r²SCAN run on orthorhombic Sr3Au5 (space group Cmcm) finished: unscreened plasma energy of the conduction electrons = 3.15 eV, minimum unscreened plasma energy over polarizations = 2.56 eV, plasmonic quality factor −ε1/ε2 at 633 nm = 0.05, solar absorptance of an opaque sample = 45 %, visible light transmittance of a 10 nm film = 36 %, hyperbolic spectral bandwidth Δ(ħω) = 0.00 eV
r²SCAN run on tetragonal Sc5MgIr4 (space group P4/mmm) finished: optical reflectivity R at 450 nm = 35 %, optical reflectivity R at 550 nm = 50 %, optical reflectivity R at 633 nm = 61 %, optical reflectivity R at 650 nm = 62 %